{"compound": "Mo3VS6Se2", "space_group": "Imm2", "system": "As_Se defect, sublattice concentration 1/4", "method": "r²SCAN-L", "electronic density of states near the Fermi level (within about 0.4 eV) [states/eV per atom]": 0.487}
{"compound": "Ca2MgZn3", "space_group": "R-3m", "method": "DFT-r2SCAN", "cell length a [Å]": 5.684, "unit-cell edge length c [Å]": 13.81}
{"compound": "alpha-tellurium dioxide", "system": "P_O defect, dopant: P, 3.12%", "method": "DFT-PBEsol", "cell spin magnetic moment [μ_B]": 1, "highest spin magnetic moment among all atomic sites [μ_B]": 0.381}
{"compound": "silver gallium telluride", "space_group": "R3m", "system": "neutral V_Ga defect, 28 atoms per supercell", "method": "DFT-HSE06", "electronic density of states near the Fermi level (within about 0.4 eV) [states/eV per atom]": 0.301}
{"compound": "VRu3", "space_group": "P63/mmc", "system": "(10-10) surface, 4.7 Å film", "method": "DFT-PBEsol", "workfunction [eV]": 4.93}
{"compound": "vanadium monosulfide", "space_group": "P-6m2", "system": "In_V defect, sublattice concentration 1/18", "method": "DFT-HSE06", "remark": "doubtful: the cell isn't fully relaxed", "energy of substitution [eV]": 4.67}
{"compound": "Ru2GeSn", "space_group": "P4/mmm", "system": "(110) slab, 4.4-Å-thick slab", "method": "DFT-r2SCAN", "surface energy per unit area [J/m²]": 1.35}
{"compound": "cadmium mercury zinc sulfide Cd3Hg2Zn3S8", "space_group": "P3m1", "system": "neutral Zn_Hg defect (site 2 of 2), 48 atoms per supercell, pure elements as reference", "method": "DFT-PBEsol", "E_form [eV]": -1.33}
{"compound": "AlGeTe3", "system": "Bi_Ge defect in a sheet, sublattice concentration 1/4", "method": "DFT-HSE06", "electronic density of states near the Fermi level (within about 0.4 eV) [states/eV per atom]": 0.332}
{"compound": "NbFeRh6 intermetallic", "space_group": "P4/mmm", "method": "DFT-r2SCAN", "cell length a [Å]": 5.414, "unit-cell edge length c [Å]": 3.820}
{"compound": "Ni4Cu3Zn", "space_group": "I4/mmm", "system": "(100) surface, 9.9 Å film", "method": "DFT-HSE06", "remark": "doubtful: the cells may be in different spin or electronic states, so their differences needn't come from the stated change", "workfunction [eV]": 4.81}
{"compound": "Ti2TaMn intermetallic", "space_group": "P4/mmm", "system": "(110) slab, 12.6-Å-thick slab", "method": "DFT-r2SCAN", "surface energy per unit area [J/m²]": 2.40}
{"compound": "IrRh6Zn intermetallic", "space_group": "P4/mmm", "method": "PBEsol+SOC", "electronic density of states near the Fermi level (within about 0.4 eV) [states/eV per atom]": 1.062}
{"compound": "Al3B5N5P3", "space_group": "Cm", "method": "optB88-vdW", "remark": "doubtful: it includes the strain energy of another functional's geometry", "E_f [eV atom⁻¹]": -0.78}
{"compound": "Y4ZnC2Bi", "space_group": "P-6m2", "system": "(11-20) slab, 9.1-Å-thick slab", "method": "DFT-HSE06", "computed bandgap [eV]": 0.00}
{"compound": "Sc2Ru3Ni", "space_group": "R-3m", "method": "AM05", "electronic density of states near the Fermi level (within about 0.4 eV) [states/eV per atom]": 0.862}
{"compound": "BaTiBi3", "space_group": "P63/mmc", "system": "Rb substituting for Ba, 1 in 6", "method": "DFT-r2SCAN", "energy of substitution [eV]": 1.54}
{"compound": "weberite-type Ag2Te2O7", "system": "Nb_Te defect (site 2 of 2), sublattice concentration 1/8", "method": "DFT (LDA)", "electronic density of states near the Fermi level (within about 0.4 eV) [states/eV per atom]": 0.341}
{"compound": "Cu2HgBr3I", "space_group": "P1", "system": "Te_I defect, sublattice concentration 1/5", "method": "DFT-HSE06", "computed E_LUMO − E_HOMO [eV]": 0.931, "cell spin magnetic moment [μ_B]": 1, "highest spin magnetic moment among all atomic sites [μ_B]": 0.297}
{"compound": "In2GaBP4", "space_group": "Pm", "method": "DFT-HSE06", "computed largest eigenvalue gap in the neighborhood of the Fermi level [eV]": 0.901, "computed E_LUMO − E_HOMO [eV]": 0.901}
{"compound": "SrNbIr intermetallic", "space_group": "P4/nmm", "method": "DFT-HSE06", "electronic density of states near the Fermi level (within about 0.4 eV) [states/eV per atom]": 0.611}
{"compound": "SrAuAg intermetallic", "space_group": "Pnma", "system": "Ba_Sr defect, sublattice concentration 1/8", "method": "DFT-PBEsol", "electronic density of states near the Fermi level (within about 0.4 eV) [states/eV per atom]": 0.345}
{"compound": "sodium aluminum selenide NaAlSe2", "space_group": "C2/c", "system": "(010) slab, 4.4-Å-thick slab", "method": "HSEsol", "ionization energy [eV]": 6.45}
{"compound": "MgSc2In", "space_group": "Cmcm", "method": "DFT-r2SCAN", "electronic density of states near the Fermi level (within about 0.4 eV) [states/eV per atom]": 0.720}